Simulation summary

When In2Bi2S5O (#1) is calculated with r2SCAN, the static dielectric constant is 40.
As measured, SiC (phase not stated) has a static permittivity of 10.03. We ran r²SCAN+D4 on 8H-silicon carbide (#186) and found that its static dielectric constant is 10.